distorted, bare (100) slab of cubic TaN, surface Ta atom (bonded to 5 N, and to F of the adsorbate; 0.5 Å below the adsorbate-free surface's top heavy atom; one of 4 alike) beside reacted SF6 (split into F2S (on Ta) and 4 × F (on Ta)), areal coverage of 0.65 per square nanometer / RPBE ΔSCF on r2SCAN+rVV10 geometries (remark: its lab check passed, but had no case like this; the thin slab distorts; the surface is metastable, as it has a lower form; the slab is probably too thin, so it may be 0.4 eV off; other products may be lower) / core-level Ta 4f7/2 binding-energy shift (relative to the substrate's own line): 0.23 eV